Calculated properties

compound; system; method; direction-independent on-site spring constant k of sulfur [eV/Å²]
cubic aluminum antimonide; substitutional S on the Sb site, charge state +1; DFT-PBEsol; 5.1